First-principles data

(010) O₅SrTi₂ surface (Cmcm, no. 63)
functional: r²SCAN
surface energy: 0.68 J m⁻²